Calculated properties

Task: estimate the vdW-DF-C09 result for cubic NaBaAs [F-43m].
Answer: mean electron mass 0.20 m_e

Q: What does PBEsol give for tetragonal CsSr2SbO [P4/mmm]?
A: The volume is 29.3 Å³/atom.